Calculated properties

| Crystal | Symmetry | System | Theory | Result | measured |
|---|---|---|---|---|---|
| ScNi2 | Fd-3m, cubic | biaxially strained by +1% in the (001) plane | DFT (PBE) | near-Fermi-level density of states (DOS, window half-width ≈ 0.2 eV) 0.785 states/eV per atom; strain-induced change in total energy 1.583 meV atom⁻¹; average in-plane stress (σxx + σyy)/2 (tensile > 0) 1.802 GPa | - |
| CsCl-type NiAl | - | - | DFT (PBE) | mass per unit volume 5.876 g/cm³; nearest-neighbor distance averaged over all atoms 2.505 Å; length of lattice vector a 2.893 Å; minimum nearest-neighbour distance for Ni 2.505 Å | density 5.9 g/cm³ (298 K), a = 2.887 Å (B2) |